Computed values

## Al$_3$Sc [Pm$\bar{3}$m, #221], vacancy-mediated Mn diffusion, Al-site substitutional–vacancy pair, vacancy also on the Al site
PBEsol on r2SCAN geometries results
magnetic moment of Mn at the transition state: 3.12 μ_B

## Al [Fm$\bar{3}$m, #225], manganese on the aluminum sublattice at the γ$_{us}$ configuration for (111) slip by 1/6[11$\bar{2}$]
r²SCAN results
magnetic moment of the manganese atom on the lattice site closest to the fault: 3.33 μ_B
magnetic moment of the manganese atom at a site remote from the fault plane: 3.24 μ_B

## NiAl [Pm$\bar{3}$m, #221], Ni-site Mn
RPBE on r2SCAN geometries results
Mn site moment, m(Mn): 2.44 μ_B

## Cu [Fm-3m], solute Mn on the (100) surface, unreconstructed, with the step along [011], on the vicinal (9 -1 1) surface with terraces 11.4 Å wide, one Mn per 7.6 Å of step, with Mn as an adatom on the terrace
RPBE on rescaled PBEsol geometries results
Mn site moment, m(Mn): 4.2 μ_B